At the r²SCAN+rVV10 level, HgBiAs in P3m1 shows an a* minus b* in the CIE L*a*b* colour space of 0.5.
According to DFT-r2SCAN, Mg$_9$Ag$_{11}$In$_4$ in Cmmm has an a* minus b* in the CIE L*a*b* colour space of -0.5.
According to r²SCAN+rVV10, Sc$_2$InS in R-3m has an a* minus b* in the CIE L*a*b* colour space of -10.9.
At the r²SCAN+rVV10 level, BiFeO in P2/c shows an a* minus b* in the CIE L*a*b* colour space of -3.2.
At the DFT-r2SCAN level, rock-salt yttrium antimonide shows an a* minus b* in the CIE L*a*b* colour space of -0.4.
At the DFT-PBEsol level, Sc3Ge4 in Cmcm (wavelength: 633, thickness: 10) shows an a* minus b* in the CIE L*a*b* colour space of 2.1.
At the DFT-r2SCAN level, Zr2Cu7 in C2/m shows an a* minus b* in the CIE L*a*b* colour space of -3.0.
According to DFT-r2SCAN, CuAu$_2$AsSe$_4$ in I-4 has an a* minus b* in the CIE L*a*b* colour space of -14.5.